DFT results

Compound & Case & Theory & Remark & Charge-state transition level (+/−) under the CBM [eV] & Charge-state transition level (+/−) referenced to the VBM [eV] \\
\hline
N on O's site in amorphous InGaZnO4 of low density (5.53 g/cm³) & at an O site originally bonded to Ga at 1.90 Å, In at 2.25 Å, In at 2.25 Å, In at 2.32 Å & DD-PBE0 & a learned potential made the glass; not checked against measurements, and a related check on crystals missed; one site in one model & 1.21 & 2.43 \\